Calculated properties

am-HfO₂ with a surface F concentration of 6.7 at./nm², Cl atom (bonded to Hf, and to Hf of the surface) of intact adsorbed HfCl4, θ = 0.84 nm⁻² by r2SCAN on r2SCAN+rVV10 geometries (remark: one small patch, and a learned potential made the glass; the surface is metastable, as it has a lower form; a bond of the surface opens) → Cl Bader charge (ground state) -0.67 e, Bader atomic charge q(Cl) in the core-hole final state, hole charge counted 0.04 e, gain in QTAIM electron population of the adsorbate due to the core hole (exaggerates the charge transfer) 0.16
dissociation of adsorbed SiF₃N(CH₃)₂ into adsorbed N(CH₃)₂ and SiF₃ on the (110) surface of tetragonal MoSi₂, Mo/Si-terminated by r2SCAN+rVV10//rev-vdW-DF2 (remark: not checked against measurements) → ΔE_rxn (species adsorbed separately) -0.27 eV
alpha-GaN, complex formed by a native N interstitial and a Mn-on-Ga substitution, charge 0, spin 5/2, about C1 symmetry, nucleus: Ga with 4 N at 1.93 to 1.96 Å, 3.1 Å from the atom with the most spin by DD-PBE0 on HSE06 geometries (remark: a state with opposed spins is lower; not HSE06's ground state; the isotropic part lacks core polarization) → gallium-69 contact hyperfine constant 10.4 MHz, Ga-69 dipolar hyperfine constant A_dip (A∥ = A_iso + 2A_dip) 0.81 MHz
Ru in P6₃/mmc, Si on one Ru site paired with F displaced from the center of a second, vacant Ru site, 96-site cell, d_pair = 3.46 Å, site-to-site distance 3.79 Å, 2 host neighbors in common, CN(F–Ru) = 3 by r2SCAN → minimum F-Ru distance 2.16 Å, off-centre shift of fluorine relative to its lattice site 0.69 Å
zinc-blende CdTe in F-43m, As on Te's site next to Cl on Te's site, charge 0, Cs symmetry by PBEsol at r2SCAN's lattice (remark: the structure may be metastable in r2SCAN) → average distance between the defect Cl and its 3 neighbouring Cd atoms in a supercell of 64 lattice sites sampled at a single k-point 2.776 Å
ZrN in Fm3̄m, uniaxial deformation normal to the (111) planes, Poisson effect suppressed by r2SCAN (remark: not checked against measurements; approximate; only a few wavevectors were tested) → true stress at the onset of the first instability (soft phonon mode) 51.7 GPa, tensile ε_eng at instability onset 16.2 %
free-standing Hf₀.₅Zr₀.₅O₂ slab (parent phase: monoclinic P21/c, orientation: (1̄11), cation layers: 5), alternating Hf and Zr planes, 4 HF adsorbed per 44 Å² cell on each surface by PBEsol on r2SCAN+rVV10 geometries (remark: not checked against measurements; sensitive to the arrangement of H) → vacuum-level difference ΔE_vac between the two sides (absolute value) 0.02 eV
gas-phase dissociative electron attachment e⁻ + Sn(Me-amd)2 → Sn(Me-amd)⁻ (rearranged) + Me-amd, Me-amd: N,N'-dimethylacetamidinato by PBE0-D3(BJ)//ωB97X-D3(BJ) (remark: not checked against measurements; a ground state's spin is unsure) → thermodynamic energy threshold E_thr at 0 K 2.85 eV
monoclinic ZrO₂ in P2₁/c, complex formed by a La-on-Zr substitution and a La-on-Zr substitution, charge -1, spin 1/2, about C1 symmetry, nucleus: O with 3 Zr at 2.06 to 2.15 Å, 2.56 Å from the atom with the most spin by DD-PBE0 on HSE06 geometries (remark: this charge is never the stable one; the sign means little, as η is near 1) → quadrupolar coupling constant χ of oxygen-17 1.09 MHz
AlSc in Pm3̄m, Hf-on-Sc substitution by r2SCAN (remark: not checked against measurements) → Hf impurity formation energy, referenced to bulk Hf and bulk Sc 0.50 eV
In-Zn-O in the amorphous phase (In:Zn at. ratio 2:1), O atom (bonded to 2 In and 2 Zn at 1.92 to 2.29 Å), defect-free, melt-quenched sample 8 by HSE06 on r2SCAN geometries (remark: such values missed their lab check; a learned potential made the glass) → ¹⁷O quadrupole coupling constant (C_Q) -1.50 MHz
monoclinic P21/c phase of Hf₀.₇₅Zr₀.₂₅O₂ with 6.25% uncompensated vacancies on the O sublattice, fully relaxed Hf₂₄Zr₈O₆₀ supercell, one special quasi-random structure by r2SCAN+rVV10 (remark: not checked against measurements) → energy relative to the polar orthorhombic Pca2_1 phase -26.9 meV per formula unit
second intermediate (IM2) in Si-N bond cleavage by H₃PO₄(aq) in silicon nitride modeled as the cluster Si(NH₂)₂(OH)-NHSiH₃, 4 further explicit waters, etchant at 1 mol/L, associative path; at this point: adduct by ωB97M-V/SMD//B3LYP-D4 → Si–N(leaving group) Wiberg bond index 0.79, intrinsic atomic orbital partial charge on the central silicon atom 1.80 e, net atomic charge of the leaving N from IAO population analysis -1.19 e
polar orthorhombic (Pca21) ZrO2 with La on 6.25% of the cation sites and Nb on 6.25% of the cation sites, clamped to the polar phase's (001) plane at -2% biaxial strain, in its own lowest orientation, one quasi-random Zr28La2Nb2O64 cell by r2SCAN+rVV10 → CN_eff(La) 6.8, average bond distance of La to its bonded neighbors 2.371 Å, CN_eff(Zr) 6.6, average bond distance of Zr to its bonded neighbors 2.145 Å, CN_eff(Nb) 6.3, average bond distance of Nb to its bonded neighbors 2.038 Å
In-Ga-O in the amorphous phase (In:Ga at. ratio 2:1), O atom (of a hydroxyl; neighbours In at 2.17 Å (which has 6 O), In at 2.20 Å (6 O), In at 2.44 Å (6 O); H at 1.020 Å; 1.02 Å from the defect) at interstitial H (charge +1; as a hydroxyl; nearest metals In at 2.5 Å, In at 2.6 Å, In at 2.8 Å, Ga at 2.8 Å and In at 3.1 Å), 1 eV line broadening, absolute energy scale set by the measured peak of ZnO by r2SCAN with half a core hole (remark: such values missed their lab check; a learned potential made the glass) → leading-edge position of the O K-edge XAS at σ_abs = 0.25 Mb 533.08 eV, intensity-weighted mean energy of the O K-edge absorption (528–548 eV) 539.76 eV, O K-edge NEXAFS peak position (1st of 2) 534.8 eV, energy of the 2nd of 2 peaks in the O K-edge XANES 540.8 eV
near-interface V_O–H complex for SiO₂ on Si₀.₇₅Ge₀.₂₅(001) pseudomorphically strained to Si, 0.4 Å into the a-SiO₂ from interface 1 by HISS (remark: one site in one model; its depth differs with its charge; the same calculation in HSE06 missed its lab check) → (+1/0) charge transition level above the VBM of Si₀.₇₅Ge₀.₂₅ 0.49 eV
gaseous BMe2(OtBu), name: (tert-butoxy)dimethylborane by binary-encounter-Bethe (BEB) theory on G0W0 levels//ωB97X-D3(BJ) (remark: not checked against measurements) → total electron impact ionisation cross-section at 12 eV 0.294 Å², total electron impact ionisation cross-section at 15 eV 2.04 Å², total electron impact ionisation cross-section at 20 eV 6.95 Å², total electron impact ionisation cross-section at 30 eV 14.2 Å², total electron impact ionisation cross-section at 50 eV 20.2 Å², total electron impact ionisation cross-section at 70 eV 21.5 Å²
α-cristobalite SiO2(101) with 4.9 single silanols per nm², band of the O-H stretch of OH bonded to Si (one mode per cell) at the reacting site before the step Hf-O-H* + ZrCl4 → Hf-O-ZrCl3* + HCl (earlier: HfCl4 binds at O-H and loses Cl as HCl, then H2O replaces the grafted group's Cl with OH, releasing HCl (three times)), 1.6 nm² cell by rev-vdW-DF2 (remark: not checked against measurements) → infrared band strength per cell for out-of-plane polarisation 6.3 km/mol
4H-SiC in P6₃mc, Re-on-Si substitution, 4H polytype, charge +1, spin 1, on the quasi-cubic site of Si, about C3v symmetry, nucleus: C with 4 Si at 1.87 to 1.90 Å, 4.75 Å from the atom with the most spin, mean of 6 alike by HSE06 → ¹³C hyperfine tensor eigenvalue with the smallest absolute value 1.20 MHz, intermediate-magnitude principal value of the ¹³C hyperfine tensor 1.21 MHz, largest-magnitude principal component of the carbon-13 HFC tensor 1.90 MHz, core polarisation term of the ¹³C isotropic HFCC -0.01 MHz
Al₃Ti in I4/mmm, D0₂₂, (010)[100] shear, other stress components relaxed by r2SCAN → ε_⊥ (normal to the slip plane) at shear strain γ = 21% 6.9 %, ε_⊥ (normal to the slip plane) at shear strain γ = 24.5% 8.9 %, ε_⊥ (normal to the slip plane) at shear strain γ = 28% 11.2 %
a bilayer of ZrSSe (Se-Zr-S from the bottom) on HfSe2 in AbC CbA stacking, sites lettered from the bottom, anions in capitals, strained to a common lattice by rev-vdW-DF2 (remark: not checked against measurements; sensitive to the choice of valence shells) → energy referenced to the AbC AcB stacking order 69.46 meV per unit cell, perpendicular distance between facing atomic planes of neighbouring layers 3.610 Å
MFM capacitor at V = 0 (film: Pca21 Hf₀.₅Zr₀.₅O₂ (001), both electrodes: Mo (110)), 8 cation planes thick, ordered alloy, bcc Mo strained to fit the film, abrupt single-domain model, polarization counted from cubic fluorite, with Sr in place of all the outermost cations and 1 O removed for each outermost cation at its top interface, polarized toward the top interface, at the interface that the polarization points toward by r2SCAN+rVV10 (remark: not checked against measurements; the film became distorted at an interface; the film reconstructed here) → area-normalised count of contacts from film strontium to electrode molybdenum 22.7 per nm², shortest Sr(film)–Mo(electrode) distance 3.34 Å, average Sr(film)–Mo(electrode) contact distance 3.75 Å
bare Ir(111) substrate, ordered monolayer of the thiol C7H8S (R-SH → RS* + ½ H2, R = benzyl), packing density 4.49 molecules/nm², 2 per supercell by rev-vdW-DF2 (remark: this kind of calculation missed its lab check; such tilts were far too large) → average tail tilt angle from the surface normal 23.5 degrees
distorted, bare (100) slab of cubic TaN, surface N atom (bonded to 5 Ta, and to Mo of the adsorbate; 0.6 Å below the adsorbate-free surface's top heavy atom) beside reacted MoOCl4 (split into Cl4Mo (on N and Ta) and O (on Ta)), θ = 0.65 nm⁻² by r2SCAN ΔSCF on r2SCAN+rVV10 geometries (remark: its lab check passed, but had no case like this; the thin slab distorts; the surface is metastable, as it has a lower form; the slab is probably too thin, so it may be 0.4 eV off; other products may be lower) → N 1s BE (vs. E_F, one-point calibration to experiment) 398.08 eV, N 1s binding energy shift relative to the substrate peak -0.34 eV, initial-state component of the N 1s binding energy shift with respect to the substrate line -0.43 eV, final-state contribution to the N 1s core-level shift relative to the substrate peak 0.09 eV